First-principles data

Calculations on tetragonal InNi2Ti2 [P4/mbm] with DFT-r2SCAN yield a V/N of 14.7 A^3/atom.
With DFT-r2SCAN, we obtain for BaSeF6 [R-3m] a V/N of 15.5 A^3/atom.
Calculations on cubic Fe3Mo [Fm-3m] with DFT-r2SCAN yield a V/N of 12.6 A^3/atom.
With DFT-r2SCAN, we obtain for cubic UCeK2O6 [Fm-3m] a V/N of 16.2 A^3/atom.